compound, case, theory, remark, "ΔE_removal at the most favorable site found, with any ligands drawn from the surface [eV]"
Si(111)-(2×2) with adatoms and rest atoms and 0.7 HF nm⁻² adsorbed on the initially clean surface, "removal of one surface atom as SiF(g), 1.53 nm² surface cell", rev-vdW-DF2//r²SCAN+rVV10, "not checked against measurements; a rebuilt layer, which a real surface needn't reach; an upper bound", 5.81
"initially bare 4H-SiC(11-20), after adsorbing 7.5 O per nm²", "removal of one surface atom as SiO(g), 1.07 nm² cell", r²SCAN+rVV10, "not checked against measurements; a rebuilt layer, which a real surface needn't reach; an upper bound", 5.62